Crystal; Symmetry; Functional; Remark; Result
I-4 ZnGa2Se4(001) on Pmc21 AlInN2(100) [wurtzite (11-20)], fit 2; -; r2SCAN+rVV10; -; "ideal work of separation 1.85 J m-2; minimum interfacial distance 1.88 angstrom; interface dipole 0.397 eV"
orthorhombic Pd3B (010) on a hexagonal MoSe2 (0001) substrate; -; r2SCAN+rVV10; this method failed a lab check: work of separation; ideal work of separation 1.21 J m-2
fcc Ag (110) on a rhombohedral Sb2TeSe2 (0001) substrate; -; r2SCAN+rVV10; this method failed a lab check: work of separation; ideal work of separation 0.803 J m-2
I4/mcm Fe2B(001) on P42/nmc ZrO2(001); -; r2SCAN+rVV10 with HSE06 band edges; this method failed a lab check: a barrier's change between two metals on one substrate; "Schottky barrier height for electrons 1.36 eV; Schottky barrier height for holes 4.34 eV"
La2ZnNiO6 (lanthanum zinc nickel oxide); R-3; r2SCAN+U; -; "crystal density 7.19 g/cc; energy relative to competing phases 2 meV atom⁻¹"
film of fcc Pt (111) on rhombohedral MgCN2 (01-12); -; r2SCAN+rVV10 with HSE06 band edges; this method failed a lab check: a barrier's change between two metals on one substrate; "Schottky barrier height for electrons 3.35 eV; Schottky barrier height for holes 1.67 eV"
hexagonal Re (0001) on a rhombohedral B (10-11) substrate; -; r2SCAN+rVV10; -; minimum interfacial distance 2.12 angstrom
orthorhombic PdF4 (100) on top of tetragonal SnO2 (101); -; r2SCAN+rVV10 with HSE06 band edges; -; "ΔEv (film relative to the substrate) -0.375 eV; ΔEc (film relative to the substrate) -0.272 eV"